## anatase cell of 16 TiO2 units with 1 Zn and 1 W occupying Ti positions, lowest-energy configuration found, zero stress, space group Pmm2, ideal anatase axes a ≤ b
GGA-PBEsol results
remark: not checked against measurements
cell length a: 3.772 Å
unit cell parameter b: 3.784 Å
c: 9.629 Å
unit-cell volume per formula unit (V/Z): 34.35 Å3

## reaction Ni(CH2CHCH2)(Cp)* → Ni(CH2CHCH)(Cp)* + H* on Ni/Si-terminated NiSi(111) precovered with 2.6 H per nm², 1.16 nm² surface supercell
harmonic transition-state theory on rev-vdW-DF2 results
remark: this method missed its lab check on clean surfaces' barriers; the layer rearranges into a higher form than its reference, and a lower one may exist; the surface itself rearranges; may be too fast, as any rise to the separated fragments isn't counted
log10 kf(200 °C) in s⁻¹: 2.2
log10 kf(300 °C) in s⁻¹: 4.1
log10 kf(400 °C) in s⁻¹: 5.4